Computed values

Compound & Symmetry & Theory & Result \\
\hline
Ba$_6$RhAu$_2$S & R3 & r²SCAN & elastic constant (C15) -0.5 GPa \\
SrAg6Sn6 & Immm & r²SCAN & electrons per atom (filled shells, Ag 4d) 9.8; band centre from the Fermi level (filled shells, Ag 4d) -5.31 eV; electrons per atom (filled shells, Sn 5s) 1.7; band centre from the Fermi level (filled shells, Sn 5s) -7.19 eV; electrons per atom (filled shells, Sn 5p) 2.9; band centre from the Fermi level (filled shells, Sn 5p) -3.13 eV \\
Sr$_2$Pd$_4$Zn$_3$Ge & P$\bar{4}$m2 & r²SCAN & interband ε2 (3 eV) 6.5; interband ε2 (5 eV) 4.5 \\
C$_4$H$_6$S$_3$ & P2$_1$/c & r²SCAN+rVV10 & mean electron effective mass 3.60 electron masses \\
TiTe & Pnma & r²SCAN & plasma frequency 1.05 eV; rms Fermi velocity 1.34 ×10⁵ m/s; resistivity times mean free path 66.6 ×10⁻¹⁶ Ω m²; lowest plasma frequency 0.64 eV; highest plasma frequency 1.29 eV; resistivity times mean free path along best axis 42.1 ×10⁻¹⁶ Ω m² \\
FrAuBr$_3$ & I4/mmm & r²SCAN+rVV10 & distance to the next valence band 0.75 eV \\
GeSbSe & Pnna & r²SCAN+rVV10 & band centre from the valence band top (filled shells, Sb 5p) -2.29 eV; electrons per atom (filled shells, Se 4p) 4.4; band centre from the valence band top (filled shells, Se 4p) -2.39 eV \\
C$_2$H$_4$Cl$_2$ & Pnma & r²SCAN+rVV10 & electrons per atom (filled shells, C 2p) 3.2; electrons per atom (filled shells, H 1s) 0.7; band centre from the valence band top (filled shells, H 1s) -4.02 eV; electrons per atom (filled shells, Cl 3p) 5.2; band centre from the valence band top (filled shells, Cl 3p) -1.52 eV \\